low-density amorphous InGaZnO4 (5.24 g/cm³), O atom (bonded to 3 Zn; 2.94 Å from the defect) at an O vacancy holding one H (charge -1; as H on metal; the missing O was bonded to 1 In, 1 Ga and 1 Zn; nearest metals Ga at 1.8 Å, Zn at 2.1 Å, In at 2.3 Å, Zn at 2.9 Å and Zn at 3.2 Å) | DFT (r2SCAN) (remark: such values missed their lab check; a learned potential made the glass; it may ionize in a larger cell; metals trap two of the electrons, and in HSE06 such forms are almost never as stable as charge +1) | ¹⁷O quadrupolar coupling constant C_Q 3.84 MHz | asymmetry η_Q of the quadrupole coupling tensor 0.77
reaction RuO(tmm)* → RuO* + tmm* on Ru(10-15), tmm: trimethylenemethane | rev-vdW-DF2 (remark: this method puts whole depositions too far uphill) | energy change of the surface reaction, each species adsorbed on its own -0.06 eV